First-principles data

[r²SCAN] hexagonal La2O3 in P-3m1, Al on La's site next to N on O's site, charge +4, at a 4-fold site of O, C1 symmetry, local vibrational mode: the highest of 6 (remark: its lab check passed, but had no case like this): ν_harm(¹⁵N) − ν_harm(¹⁴N) for isotopic substitution of the defect N = -25.2 1/cm, ¹⁶O → ¹⁸O isotope shift of the harmonic frequency for an O atom 1.34 Å from the defect N atom = -15.4 1/cm
[r²SCAN] vacant O site near the junction of SiO2 with the (001) surface of Ge, 0.5 Å into the amorphous SiO2 from interface 1, total charge +1, reaction: Si-H-Ge → Si-Ge + H on a nearby anion (remark: one path at one site in one model; not checked against measurements): forward activation energy = 1.73 eV
[PBEsol ΔSCF on HSE06 geometries] SiO2/4H-SiC (polar faces), C atom (bonded to 3 Si at 1.79 to 1.80 Å; 2.0 Å from the defect's centre; 5.9 Å into the 4H-SiC from the interface at the C face (000-1) of 4H-SiC) at a Si vacancy (charge -2; spin moment 2 μB; 3.8 Å into the 4H-SiC from the interface at the C face (000-1) of 4H-SiC) in a stack (remark: atoms' shifts narrowly missed their lab check; one small model of the interface; the mean of any spin-split line): C 1s CLS vs. the mean BE inside defect-free 4H-SiC = -2.39 eV
[r²SCAN] amorphous ternary oxide containing indium and gallium in a mole ratio of 1 to 5, O atom (bonded to 3 Ga; 2.88 Å from the defect) at interstitial H (charge +1; as a hydroxyl; nearest metals Ga at 2.3 Å, Ga at 2.5 Å, In at 2.5 Å, Ga at 2.6 Å and Ga at 3.0 Å) (remark: such values missed their lab check; a learned potential made the glass): C_Q(¹⁷O) = 5.58 MHz, EFG asymmetry parameter η = 0.32
[RPBE//rev-vdW-DF2] cleavage of chlorine from surface-bound MoCl4, with MoCl3 and Cl both staying adsorbed, on Mo5Si3(110) terminated by silicon (remark: the path may not begin at the reactant's pose; it probably has a faster way to split): transition-state level on the energy profile, with the gas-phase reactant as zero = -1.76 eV
[r²SCAN] tetragonal rutile SnO2, complex formed by a substitutional In impurity at the Sn site and a substitutional N impurity at the O site, charge +4, C1 symmetry: average N–O bond length over 2 bonds to the defect N = 1.267 Å, total spin moment m_spin = 0 μ_B
[HSE06 ΔSCF on r2SCAN geometries] amorphous ternary oxide containing indium and zinc in a mole ratio of 1 to 1, Zn atom (neighbours O at 2.08, 2.09, 2.10 and 2.20 Å; H at 1.70 Å; nearest metal Zn at 2.82 Å; 1.7 Å from the defect) at interstitial H (charge -1; as H on metal; nearest metals Zn at 1.7 Å, Zn at 1.8 Å, Zn at 2.8 Å, Zn at 3.1 Å and In at 3.5 Å) (remark: not checked against measurements; a learned potential made the glass; usually not the lowest form at this charge; without the cell's charged background, about 0.2 eV higher per unit of positive charge): core-electron binding energy shift ΔCEBE of Zn 2p from the Zn mean in the defect-free film = -0.13 eV
[rev-vdW-DF2] solid Zn(C11H11N2)2 (C11H11N2 has SMILES Cc1cc(C)c(-c2ccccn2)[n-]1), molecular crystal, space group P-1, 4 formula units per primitive cell (remark: this method missed its lab check on differences between like compounds; this functional's sublimation energies depend on the pseudopotentials): ΔE_sub (static, no vibrations) = 155.2 kJ/mol, Δ_subH at 298 K (approximated by static Δ_subE − 2RT) = 150.2 kJ/mol, cohesive energy of the crystal relative to unrelaxed molecules = 161.7 kJ/mol, energy change on relaxing an isolated molecule from its crystal geometry = -6.5 kJ/mol
[optB88-vdW//rev-vdW-DF2] the reaction SiH3Cl* → SiH3* + Cl* on Ru/Si-terminated CsCl-type RuSi(110) precovered with 12.3 F per nm², 0.97 nm² cell (remark: the same calculation in rev-vdW-DF2 missed its lab check on clean surfaces' barriers; the surface itself rearranges; the layer rearranges into a lower form than its reference; the layer has a lower arrangement that the search missed; the barrier may be far too high, as the path may not begin at the reactant's lowest pose; counts from the reactant's rearranged layer; the top may be too high, as its layer is in a higher form than the reactant's; may include a further rebuilding of the surface; only an estimate, as no saddle converged): reverse barrier referenced to the products adsorbed separately = 0.99 eV
[HSE06 on r2SCAN geometries] a-In–Ga–Zn–O with cation ratio In:Ga:Zn = 4:1:1, O atom (bonded to 3 In and 1 Zn at 2.11 to 2.18 Å), defect-free, quenched sample 7 (remark: such values missed their lab check; a learned potential made the glass): C_Q(¹⁷O) = -1.76 MHz
[r²SCAN] F-43m GaP containing 3.9×10²⁰ cm⁻³ of Be_Ga defects (1.56% of Ga sites), periodic array of neutral dopants, at the undoped r2SCAN lattice, no spin-orbit coupling (remark: the same calculation in HSE06 missed its lab check): optical mass m_opt of the pristine host in the rigid-band approximation (RBA) at equivalent hole doping = 0.440 m₀, bare plasma energy for the same number of holes in the rigid bands of the undoped host = 1.10 eV
[r2SCAN+rVV10 on r2SCAN geometries] additional germanium atom in the amorphous TiO2 matrix, Fermi level at mid-gap (remark: not checked against measurements; a learned potential made the glass): preferred charge state = 4 e
[RPBE//rev-vdW-DF2] surface reaction SiH4_ad → SiH3_ad + H_ad on Si-terminated Mo3Si(110) in the presence of 7.4 coadsorbed Br per nm², 1.35 nm² cell (remark: the layer rearranges into a higher form than its reference, and a lower one may exist; an adsorbed state may be short-lived): reverse barrier referenced to the products adsorbed separately = 0.28 eV
[PBEsol (partly with r2SCAN force constants) + T-matrix and Boltzmann transport] monoclinic HfO2 in #14, substitutional N impurity at the O site, threefold O site, charge +4, 1 unpaired electron, N relaxed off the site, like an interstitial beside a vacancy, no free-carrier scattering, 1e20 defects/cm³, averaged over directions (remark: the same calculation in r2SCAN missed its lab check on dopants that give free carriers; the defect's scattering is probably a little low; leaves out scattering by the defect's spin or reorientation; the host's anharmonic force constants fit less well than usual): κ_L reduction at 300 K = 27 %, thermal resistivity increment ΔW (300 K) = 29 m K/kW
[r²SCAN] amorphous ternary oxide containing gallium and zinc in a mole ratio of 1 to 1, Ga atom (bonded to 4 O; 3.05 Å from the defect) at interstitial H (charge -1; as H on metal; nearest metals Zn at 1.7 Å, Zn at 1.8 Å, Ga at 3.0 Å, Ga at 3.1 Å and Ga at 3.1 Å) (remark: not checked against measurements; a learned potential made the glass; usually not the lowest form at this charge; without the cell's charged background, about 0.2 eV higher per unit of positive charge; with the core hole its sign may differ): ΔE_B(Ga 1s, initial state) with respect to the pristine-film Ga average = -0.29 eV, Ga 1s BE shift (initial state only, same atom, defective minus pristine) = -0.27 eV
[r2SCAN with half a core hole] amorphous In-Ga-Zn oxide (In:Ga:Zn = 1:3:2), O atom (of a hydroxyl; neighbours Ga at 1.91 Å (which has 4 O), Ga at 1.94 Å (5 O); H at 0.997 Å; 1.0 Å from the defect) at interstitial H (charge +1; as a hydroxyl; nearest metals Ga at 2.4 Å, Ga at 2.5 Å, Ga at 2.5 Å, Zn at 2.6 Å and In at 3.1 Å) (remark: such values missed their lab check; a learned potential made the glass): shift in the O K-edge absorption threshold with respect to the same atom without the defect = 1.78 eV, O K-edge NEXAFS centroid shift referenced to the same atom without the defect = 1.42 eV